First-principles data

crystal & theory & energy from the start [eV] \\
\hline
Si: silicon with 1 B, 1 O and 1 H added, and 2 Si removed, structure 5234a8 & PBEsol & 0.00 \\
HfO2: monoclinic HfO2 with 1 C and 1 F added, and 3 O removed, in charge state −1, structure e08188 & PBEsol & -0.60 \\